amorphous 3:1:2 indium-gallium-zinc oxide, O atom (neighbours Zn at 1.89 Å (which has 4 O), In at 2.06 Å (6 O), In at 2.11 Å (5 O)), defect-free, quenched sample 1, 1 eV broadening, energy scale calibrated to ZnO's measured peak by r2SCAN with half a core hole (remark: not checked against measurements; a learned potential made the glass) → peak cross-section of the O K-edge absorption (1st of 2 peaks) 0.74 Mb, peak cross-section of the O K-edge absorption (2nd of 2 peaks) 1.04 Mb
Pd (single atom) / free-standing pristine 1L 1T-HfSe2 by RPBE on r2SCAN+rVV10 geometries (remark: the same calculation in r2SCAN+rVV10 missed its lab check; may not be converged) → energy relative to the free atom (at the transition state for passing through) -0.62 eV
NaAlSi (P4/nmm), r2SCAN structure by LAK + Boltzmann transport with a constant mean free path (remark: the same calculation in r2SCAN missed its lab check; so anisotropic that a polycrystal's value can lie far from the mean) → apparent carrier density from the size of the mean Hall coefficient at 295 K 0.0282 ×10²² cm⁻³, Hall mobility at 295 K per nm of mean free path 19.7 cm²/(V s)
amorphous InGaZnO4 with 6.9 OH groups/nm², surface Zn atom (bonded to H and 3 O; 3.4 Å below the adsorbate-free surface's top heavy atom) beside intact adsorbed SiHCl3, coverage 0.86 per nm² by HSE06 ΔSCF on r2SCAN+rVV10 geometries (remark: its lab check passed, but had no case like this; one small patch, and a learned potential made the glass; the surface is metastable, as it has a lower form; at best metastable, as a reacted form is lower; a bond of the surface opens) → core-level Zn 2p3/2 binding-energy shift (relative to the substrate's own line) 0.24 eV
Si3H8 adsorbate on Ru/Si-terminated RuSi(110) in the CsCl structure by detailed balance with unit sticking on rev-vdW-DF2 (remark: this method missed its lab check on binding energies; an adsorbate has partly split) → log10 of the desorption rate constant in s⁻¹ (200 °C) -21.1, log10 of the desorption rate constant in s⁻¹ (300 °C) -14.0, log10 of the desorption rate constant in s⁻¹ (400 °C) -9.1
hafnium platinum silicide HfPtSi (Pnma, orthorhombic), r2SCAN structure, axes b < a < c by r2SCAN + spin-orbit coupling (remark: its Fermi surface is small, so slight doping could change this greatly) → mean Fermi velocity 3.20 ×10⁵ m/s
Si3Ge (P-4m2) at a substitutional Bi doping level of 1.5×10²¹/cm³ (4.17% of Si positions), ordered alloy, periodic array of neutral dopants, site beside 2 Si and 2 Ge, at the undoped r2SCAN lattice, site symmetry mm2, no spin-orbit coupling by TASK on r2SCAN geometries (remark: the same calculation in HSE06 missed its lab check; another form is close in energy, and other methods may prefer it) → calculated change in the band gap (undoped host with as many electrons in jellium) -0.044 eV
host-network oxygen near the interface of a-InGaZnO4 covered by a-SiO2, 1.5 Å into the amorphous SiO2 from interface 2, total charge +1, reaction: among the atoms of O-H, a step that breaks Ga-O, Zn-O, Zn-O and O-H and forms Ga-O and O-H by DFT (r2SCAN) (remark: one path at one site in one model; a more direct path may be much lower; an end point may not be fully relaxed; more than one step, with one saddle converged; not checked against measurements) → forward barrier 1.09 eV, reverse barrier 0.97 eV
clean ruthenium (0001) surface, bis(acetylacetonato)dicarbonylruthenium adsorbed on a full inhibitor layer of aniline (bound by aniline → C6H6N* + ½ H2; 1.9 per nm²), less one molecule per cell,, 1.57 nm² cell, gas at 10 Pa by transition-state theory on rev-vdW-DF2//r2SCAN+rVV10 (remark: not checked against measurements; with estimated vibrations) → log10 of the equilibrium fractional coverage by the intact molecule, ignoring reactions (250 °C) 0.0
gas-phase reaction Ni(Me-amd)2 → Ni(Me-amd) + Me-amd, Me-amd: N,N'-dimethylacetamidinato by a collision-limit estimate on CCSD(T)//PBE0-D3(BJ) (remark: not checked against measurements; the program warned about an electronic state) → log10 of an upper bound on the high-pressure rate constant in s⁻¹ (200 °C) -24.0, log10 of an upper bound on the high-pressure rate constant in s⁻¹ (300 °C) -16.1, log10 of an upper bound on the high-pressure rate constant in s⁻¹ (400 °C) -10.5
bixbyite In2O3, substitutional silicon impurity at the indium site (Si_In), S6-symmetric In site, charge +1, no free-carrier scattering by r2SCAN + T-matrix and Boltzmann transport (remark: this method missed its lab check on dopants that give free carriers; the defect's scattering is probably a little low) → threshold defect concentration (lowering the lattice thermal conductivity at 300 K by 10%) 1.3e+20 cm⁻³
amorphous Si3N4 with 4.3 NH2 and 4.3 NH per nm², reaction RuO4 → RuO4* (in which the surface's Si-N bond parts) at a full inhibitor layer of 1,2,4-triazole (bound by triazole + NH2* → C2H2N3* + NH3; 3.4 per nm²), less one molecule per cell,, 1.16 nm² cell by rev-vdW-DF2//r2SCAN+rVV10 (remark: not checked against measurements; from a constrained structure, not a true saddle; its edge-sharing tetrahedra may be unusually reactive; one patch of a glass that a learned potential made; the slab has a lower form) → transition-state energy (relative to the separated reactants) 2.93 eV, activation barrier (from the adsorbed state) 3.45 eV, shift of the transition-state energy by the inhibitor (inhibited less uninhibited surface, each at its best site) 2.60 eV